Within DFT-LDA, Sr2NiO3Cl (100) (P4/nmm) (5.7 Å thin film) is found to have a magnetic moment per atom of 0.19 μ_B/atom.
The (100) surface of Ni2HfGe2 (I4/mmm) (3.8 Å film) was studied in DFT (PBEsol), where its vacuum work function equals 4.51 eV.
Substitutional Ni on the Ta site (site 1 of 2) in 4Hb-TaS2 (dopant: Ni, 25%) was studied in r2SCAN+rVV10, where its unit-cell parameter a equals 3.333 angstrom, its unit-cell parameter c equals 23.25 angstrom, its average distance from the dopant site to its 6 nearest neighbors equals 2.250 angstrom and its atomic volume change ΔΩ/Ω0 equals -3.422 %.
Within r2SCAN+rVV10, the (100) surface of AuSn (Pnma) (13.0 Å film) is found to have a surface energy of 0.90 J m-2.
Within r2SCAN meta-GGA, Co2CuAl4 (101) (I4/mmm) (11.0 Å thin film) is found to have a surface energy of 1.52 J m-2.
Within rMS-RPBEl, NiRe2O8 (P-3m1) is found to have a largest single-site spin moment (m_max) of 1.677 μ_B.
Neutral interstitial H in ordered Ga0.25Al0.75N (I-42m) (40-atom supercell, referenced to the pure elements) was studied in HSE06 hybrid DFT (remark: doubtful: it includes the strain energy of another functional's geometry), where its defect formation energy equals 3.61 eV.
In substituting for Sn (site 3 of 3) in Pb5Sn3S4Se4 (Pmm2) (1 in 6) was studied in DFT-LDA, where its calculated energy separation between the highest filled and lowest empty states equals 0.000 eV.
Within PBEsol+DMFT, BeY3CrS7 (P63) (remark: not the ground state) is found to have a maximum dynamically screened moment of a d shell in the paramagnetic state of 3.014 μ_B and a largest instantaneous d-electron local moment of 3.247 μ_B.
Within DFT (PBEsol), HfTi4MoSi4 (P4/m) is found to have an E_form of -0.80 eV/atom.
Neutral interstitial O in K2RuF6 (P-3m1) (27-atom supercell) was studied in r2SCAN meta-GGA, where its spin polarization near the Fermi level equals -43.92 %, its net spin magnetization integrated over the cell equals 5.329 μ_B and its largest single-site spin moment (m_max) equals 1.466 μ_B.
CoZnSnO4 (Imma) was studied in r2SCAN meta-GGA, where its largest single-site spin moment (m_max) equals 2.625 μ_B.
Within r2SCAN meta-GGA, YNpSb2 (P4/mmm) is found to have a density of states within about 0.4 eV of the Fermi energy of 0.270 states/eV per atom, a spin polarization near the Fermi level of 62.36 %, a largest single-site spin moment (m_max) of 3.760 μ_B and an alloy formation enthalpy from the Fm-3m parent compounds NpSb and YSb of -68.08 meV/atom.
Substitutional Sb on the Se site in a sheet of ordered In0.5Ga0.5Se0.5Te0.5 (1-in-9 replacement) was studied in r2SCAN meta-GGA (remark: doubtful), where its vacuum work function equals 5.74 eV.
Within DFT (PBEsol), Fe8Ni (110) (I4/mmm) (11.9 Å thin film) is found to have a density of states within about 0.2 eV of the Fermi energy of 1.098 states/eV per atom, a spin polarization near the Fermi level of -25.45 % and a largest single-site spin moment (m_max) of 2.716 μ_B.
A neutral As vacancy (site 1 of 4) in Ga3BAs4 (P1) (32-atom cell) was studied in r2SCAN meta-GGA (remark: doubtful: the result may have an error that comes from the set-up or the analysis), where its mean outward relaxation of the nearest neighbours around the defect equals 0.511 angstrom.
Within HSE06 hybrid DFT, a neutral Cu vacancy in Pd7Cu2 (P-31m) (27-atom cell) is found to have a density of states within about 0.4 eV of the Fermi energy of 0.833 states/eV per atom.
Within rVV10, a two-dimensional (2D) nanosheet of W4SnS10 (Cm) (1-layer) is found to have a vacuum work function of 5.58 eV.
Within HSE06@PBE, Rb2SnI6 (P21/c) is found to have a calculated band gap of 1.37 eV.
TaNiSi (11-20) (R-3m) (7.7 Å thin film) was studied in HSE12s, where its vacuum work function equals 4.36 eV.
Within HSE06 hybrid DFT, Ca2VO4 (010) (Pbam) (4.6 Å thin film) is found to have an E_vac − E_VBM of 4.25 eV.
A neutral N vacancy (next to 2 Ru) in La2RuN3 (Immm) (30-atom supercell) was studied in HSE06 hybrid DFT, where its density of states within about 0.4 eV of the Fermi energy equals 0.368 states/eV per atom.
Neutral Sr on the Ca site in Sr2CaSbBr3 (P4/mmm) (28-atom supercell) was studied in DD-RSH-CAM, where its calculated largest Eg near the Fermi energy equals 2.879 eV and its calculated energy separation between the highest filled and lowest empty states equals 2.879 eV.
SrTi4O8 (R-3m) was studied in DFT-LDA, where its density of states within about 0.4 eV of the Fermi energy equals 0.625 states/eV per atom.
MgMnRhPt (110) (F-43m) (6.5 Å thin film) was studied in r2SCAN meta-GGA, where its magnetic moment per atom equals 1.15 μ_B/atom.
Ti2TaMo3 (11-20) (P3m1) (9.1 Å thin film) was studied in DFT (PBEsol), where its density of states within about 0.2 eV of the Fermi energy equals 1.114 states/eV per atom.
Within DFT (PBEsol), K3NbO2SeS (Cm) is found to have a static relative permittivity of 6.5.
Within optPBE-vdW, a neutral Ni vacancy in TaNi3 (Pm-3n) (32-atom supercell) is found to have a density of states within about 0.4 eV of the Fermi energy of 0.822 states/eV per atom.
Neutral Hg on the Cd site (next to 3 Se and 1 Te) in Cd2HgSeTe2 (P3m1) (36-atom supercell, referenced to the pure elements) was studied in MACE-MPA-0 (machine-learned potential), where its defect formation energy equals 0.78 eV.
Within r2SCAN meta-GGA, the (001) surface of YNiGeSi (Cmcm) (8.0 Å film) is found to have an average nearest-neighbor distance of 2.483 angstrom, a vertical distance between the film's topmost and bottommost nuclei of 6.350 angstrom and a minimum nearest-neighbour distance of 2.248 angstrom.
Within PET-OMAD-S (machine-learned potential), Sc4AsS3 (100) (I4/mmm) (7.8 Å thin film) is found to have a surface energy of 0.65 J m-2.
Substitutional Ga on the Ge site in LaCu3Ge2 (P63/mmc) (1-in-12 replacement) was studied in MS1, where its density of states within about 0.4 eV of the Fermi energy equals 0.388 states/eV per atom.